DFT results

Compound  Space group  System  Theory  Result
InAl2C  P63/mmc  at 2 GPa  GGA-PBEsol  density of states within about 0.2 eV of the Fermi level 0.133 states/eV per atom
Nb2CoNiSi2  R-3m  -  HSE  formation energy 0.01 eV/atom